C14H8O2N2Br2 [P-1]
functional: r2SCAN+rVV10
carbon 2p occupation number per atom: 2.5
occupied C 2p band center relative to the valence band maximum: -5.75 eV
hydrogen 1s occupation number per atom: 0.6
occupied H 1s band center relative to the valence band maximum: -7.34 eV
oxygen 2p occupation number per atom: 4.6
occupied O 2p band center relative to the valence band maximum: -4.09 eV

AgPO$_3$ [P2$_1$/c]
functional: r2SCAN meta-GGA
silver 4d occupation number per atom: 9.9
occupied Ag 4d band center relative to the valence band maximum: -1.42 eV
phosphorus 3p occupation number per atom: 1.1
occupied P 3p band center relative to the valence band maximum: -6.83 eV
oxygen 2p occupation number per atom: 4.9
occupied O 2p band center relative to the valence band maximum: -4.29 eV

Ca$_2$PdCu$_3$As$_4$ [P-4m2]
functional: r2SCAN meta-GGA
arsenic 4p occupation number per atom: 4.1
As 4p-band center vs. E$_F$ (occupied states): -3.72 eV

LaFeGa$_2$ [Cmmm]
functional: r2SCAN meta-GGA
gallium 4s occupation number per atom: 1.2
Ga 4s-band center vs. E$_F$ (occupied states): -6.46 eV
gallium 4p occupation number per atom: 2.3
Ga 4p-band center vs. E$_F$ (occupied states): -2.34 eV

C5H3NOS [P21/c]
functional: r2SCAN+rVV10
carbon 2p occupation number per atom: 2.6
occupied C 2p band center relative to the valence band maximum: -5.22 eV
hydrogen 1s occupation number per atom: 0.6
occupied H 1s band center relative to the valence band maximum: -7.22 eV
oxygen 2p occupation number per atom: 4.7
occupied O 2p band center relative to the valence band maximum: -5.10 eV

Mg3Ag7Ga2 [I4/mmm]
functional: r2SCAN meta-GGA
silver 4d occupation number per atom: 9.8
Ag 4d-band center vs. E$_F$ (occupied states): -5.33 eV
gallium 4s occupation number per atom: 1.5
Ga 4s-band center vs. E$_F$ (occupied states): -6.55 eV
gallium 4p occupation number per atom: 3.1
Ga 4p-band center vs. E$_F$ (occupied states): -3.12 eV

Tl$_2$MgSn$_2$S$_6$ [C2/m]
functional: r2SCAN+rVV10
sulfur 3p occupation number per atom: 4.7
occupied S 3p band center relative to the valence band maximum: -2.47 eV

Sr2Pd4GeAs3 [P-4m2]
functional: r2SCAN meta-GGA
palladium 4d occupation number per atom: 9.3
Pd 4d-band center vs. E$_F$ (occupied states): -3.38 eV
germanium 4s occupation number per atom: 1.6
Ge 4s-band center vs. E$_F$ (occupied states): -8.36 eV
germanium 4p occupation number per atom: 2.9
Ge 4p-band center vs. E$_F$ (occupied states): -3.14 eV

AgCu$_2$MnS$_4$ [I-42m]
functional: r2SCAN meta-GGA
sulfur 3p occupation number per atom: 4.8
S 3p-band center vs. E$_F$ (occupied states): -3.49 eV

CaMoO3 [C2/c]
functional: r2SCAN+U
molybdenum 4d occupation number per atom: 3.8
occupied Mo 4d band center relative to the valence band maximum: -4.10 eV
oxygen 2p occupation number per atom: 5.1
occupied O 2p band center relative to the valence band maximum: -4.14 eV

GdCoSi [P4/nmm]
functional: r2SCAN meta-GGA
silicon 3p occupation number per atom: 3.0
Si 3p-band center vs. E$_F$ (occupied states): -3.23 eV

FeRh$_6$B$_3$ [Cm]
functional: r2SCAN meta-GGA
iron 3d occupation number per atom: 6.5
Fe 3d-band center vs. E$_F$ (occupied states): -3.49 eV
rhodium 4d occupation number per atom: 8.2
Rh 4d-band center vs. E$_F$ (occupied states): -3.12 eV
boron 2p occupation number per atom: 2.4
B 2p-band center vs. E$_F$ (occupied states): -4.84 eV

La$_2$AgZn$_4$Ge$_3$ [P-4m2]
functional: r2SCAN meta-GGA
zinc 3d occupation number per atom: 9.9
Zn 3d-band center vs. E$_F$ (occupied states): -7.94 eV
germanium 4s occupation number per atom: 1.5
Ge 4s-band center vs. E$_F$ (occupied states): -9.11 eV
germanium 4p occupation number per atom: 3.6
Ge 4p-band center vs. E$_F$ (occupied states): -3.21 eV

BaNdMn$_2$O$_5$ [P4/mmm]
functional: r2SCAN+U
barium 5p occupation number per atom: 5.9
Ba 5p-band center vs. E$_F$ (occupied states): -12.62 eV
neodymium 5d occupation number per atom: 1.3
Nd 5d-band center vs. E$_F$ (occupied states): -4.50 eV
manganese 3d occupation number per atom: 5.1
Mn 3d-band center vs. E$_F$ (occupied states): -3.91 eV

Mg$_2$Rh$_2$Si [P4/mbm]
functional: r2SCAN meta-GGA
rhodium 4d occupation number per atom: 8.7
Rh 4d-band center vs. E$_F$ (occupied states): -3.13 eV
silicon 3p occupation number per atom: 3.0
Si 3p-band center vs. E$_F$ (occupied states): -4.33 eV

YBi$_3$V$_4$O$_{16}$ [C222]
functional: r2SCAN meta-GGA
vanadium 3d occupation number per atom: 2.9
occupied V 3d band center relative to the valence band maximum: -3.33 eV
oxygen 2p occupation number per atom: 4.8
occupied O 2p band center relative to the valence band maximum: -2.37 eV

Ni$_4$Pd$_2$Pt$_3$ [C2/m]
functional: r2SCAN meta-GGA
nickel 3d occupation number per atom: 8.7
Ni 3d-band center vs. E$_F$ (occupied states): -2.11 eV
palladium 4d occupation number per atom: 9.3
Pd 4d-band center vs. E$_F$ (occupied states): -3.17 eV
platinum 5d occupation number per atom: 9.0
Pt 5d-band center vs. E$_F$ (occupied states): -3.65 eV

Rb$_3$Na$_2$HgF$_9$ [P-3m1]
functional: r2SCAN meta-GGA
rubidium 4p occupation number per atom: 6.0
Rb 4p-band center vs. E$_F$ (occupied states): -7.72 eV
mercury 5d occupation number per atom: 9.3
Hg 5d-band center vs. E$_F$ (occupied states): -6.30 eV
fluorine 2p occupation number per atom: 5.7
F 2p-band center vs. E$_F$ (occupied states): -1.99 eV

Ba2Au6GaSi2 [R-3m]
functional: r2SCAN meta-GGA
gallium 4p occupation number per atom: 2.4
Ga 4p-band center vs. E$_F$ (occupied states): -4.16 eV
silicon 3p occupation number per atom: 3.2
Si 3p-band center vs. E$_F$ (occupied states): -3.67 eV

MoO(HSO$_4$)(SO$_4$) [P2$_1$/c]
functional: r2SCAN+U+rVV10
oxygen 2p occupation number per atom: 4.8
occupied O 2p band center relative to the valence band maximum: -3.46 eV

Rb$_4$BeH$_6$ [Cm]
functional: r2SCAN meta-GGA
rubidium 4p occupation number per atom: 6.0
occupied Rb 4p band center relative to the valence band maximum: -10.71 eV
hydrogen 1s occupation number per atom: 1.4
occupied H 1s band center relative to the valence band maximum: -1.28 eV

AcMgON [Pca2$_1$]
functional: r2SCAN meta-GGA
nitrogen 2p occupation number per atom: 4.1
occupied N 2p band center relative to the valence band maximum: -1.23 eV

Mn2YGeN [Cmcm, No. 63]
functional: r2SCAN meta-GGA
germanium 4p occupation number per atom: 3.4
Ge 4p-band center vs. E$_F$ (occupied states): -3.51 eV
nitrogen 2p occupation number per atom: 4.3
N 2p-band center vs. E$_F$ (occupied states): -4.68 eV

Mg$_2$Pd$_3$Pt$_3$ [Pmmm]
functional: r2SCAN meta-GGA
palladium 4d occupation number per atom: 9.4
Pd 4d-band center vs. E$_F$ (occupied states): -2.85 eV
platinum 5d occupation number per atom: 9.2
Pt 5d-band center vs. E$_F$ (occupied states): -3.03 eV

C$_8$H$_{11}$ClOPtS [P-1]
functional: r2SCAN+rVV10
oxygen 2p occupation number per atom: 4.8
occupied O 2p band center relative to the valence band maximum: -3.13 eV
sulfur 3p occupation number per atom: 2.4
occupied S 3p band center relative to the valence band maximum: -6.34 eV
chlorine 3p occupation number per atom: 5.5
occupied Cl 3p band center relative to the valence band maximum: -2.98 eV

Mg8Ni2In [C2/m]
functional: r2SCAN meta-GGA
nickel 3d occupation number per atom: 9.2
Ni 3d-band center vs. E$_F$ (occupied states): -1.57 eV
indium 5s occupation number per atom: 1.7
In 5s-band center vs. E$_F$ (occupied states): -5.64 eV
indium 5p occupation number per atom: 3.7
In 5p-band center vs. E$_F$ (occupied states): -2.35 eV

La$_6$Ir$_3$Se [P2$_1$/m]
functional: r2SCAN meta-GGA
selenium 4p occupation number per atom: 4.6
Se 4p-band center vs. E$_F$ (occupied states): -3.88 eV

Y$_2$Ag$_3$BiS$_6$ [C2/m]
functional: r2SCAN meta-GGA
silver 4d occupation number per atom: 9.9
occupied Ag 4d band center relative to the valence band maximum: -3.19 eV
yttrium 4d occupation number per atom: 1.8
bismuth 6s occupation number per atom: 2.0
occupied Bi 6s band center relative to the valence band maximum: -10.30 eV
bismuth 6p occupation number per atom: 2.1

Tl$_6$NpCl$_{12}$ [P-1]
functional: r2SCAN+U
chlorine 3p occupation number per atom: 5.4
occupied Cl 3p band center relative to the valence band maximum: -2.06 eV

CsRbCo$_2$Cl$_6$ [C2/c]
functional: r2SCAN+U+rVV10
chlorine 3p occupation number per atom: 5.7
occupied Cl 3p band center relative to the valence band maximum: -1.66 eV

LaMg$_4$Pt$_2$ [P4$_2$/mnm]
functional: r2SCAN meta-GGA
lanthanum 5d occupation number per atom: 2.4
La 5d-band center vs. E$_F$ (occupied states): -2.43 eV
lanthanum 4f occupation number per atom: 0.2
La 4f-band center vs. E$_F$ (occupied states): -2.02 eV
platinum 5d occupation number per atom: 9.4
Pt 5d-band center vs. E$_F$ (occupied states): -3.31 eV

PdPt$_6$Cu$_5$ [P2/m]
functional: r2SCAN meta-GGA
palladium 4d occupation number per atom: 9.2
Pd 4d-band center vs. E$_F$ (occupied states): -3.16 eV
platinum 5d occupation number per atom: 9.1
Pt 5d-band center vs. E$_F$ (occupied states): -3.05 eV
copper 3d occupation number per atom: 9.7
Cu 3d-band center vs. E$_F$ (occupied states): -2.35 eV